r²SCAN run on trigonal Al3NP2 (P3m1), with the lattice vectors of Ga3NP2 finished: mean NN distance = 2.141 Å
r²SCAN run on orthorhombic AlPtYGe (Cmcm), ε_biax = -4.5% in the (001) plane, all other strains zero finished: mean NN distance = 2.546 Å, shortest bond length from Ge to its first coordination sphere = 2.368 Å, longest Ge bond length in the first coordination shell = 2.397 Å
r²SCAN run on monoclinic AlIn7As2Sb6 (Pm), with the lattice vectors of Ga7AlAs2Sb6 finished: mean NN distance = 2.584 Å, average In-site bond length (4 nearest neighbors) = 2.667 Å
r²SCAN run on monoclinic Ga2AgS3Br (Cm), with the lattice vectors of AgGa2S3I finished: mean NN distance = 2.320 Å, average Br-site bond length (2 nearest neighbors) = 2.580 Å
GGA-PBEsol run on tetragonal ordered Ti0.8Zr0.2Fe (P4/mmm), with the lattice vectors of Hf4ZrFe5 finished: mean NN distance = 2.673 Å, average Ti-site bond length (8 nearest neighbors) = 2.667 Å
GGA-PBEsol run on orthorhombic Cu2Ta (Immm), with the lattice vectors of VCu2 finished: mean NN distance = 2.444 Å, average Ta-site bond length (12 nearest neighbors) = 2.564 Å
HSE run on tetragonal NbK2FrO4 (I-42m), shear strain of +4.5% between the [110] and [001] directions finished: mean NN distance = 2.212 Å, shortest bond length from Nb to its first coordination sphere = 1.843 Å, longest Nb bond length in the first coordination shell = 1.852 Å
GGA-PBEsol run on tetragonal MnMgSi (P4/nmm), uniaxial ε_[001] = +2.4%, ε_⊥ = 0 finished: mean NN distance = 2.510 Å, shortest bond length from Si to its first coordination sphere = 2.376 Å, longest Si bond length in the first coordination shell = 2.376 Å
HSE run on tetragonal TiHgCu2S4 (I-42m), uniaxial ε_[100] = +2.25%, ε_⊥ = 0 finished: mean NN distance = 2.336 Å, shortest bond length from Hg to its first coordination sphere = 2.573 Å, longest Hg bond length in the first coordination shell = 2.573 Å
GGA-PBEsol run on rhombohedral SrB2MnO6 (R-3), UUD spin structure finished: mean NN distance = 1.546 Å
r²SCAN run on MgSnSi2O7 (C2), on the lattice of MgTiSi2O7 finished: mean NN distance = 1.682 Å, average Sn-site bond length (6 nearest neighbors) = 2.040 Å
r²SCAN run on tetragonal Nb2YKO6 (I-42m), with the lattice vectors of KLaNb2O6 finished: mean NN distance = 2.144 Å, average Y-site bond length (12 nearest neighbors) = 2.848 Å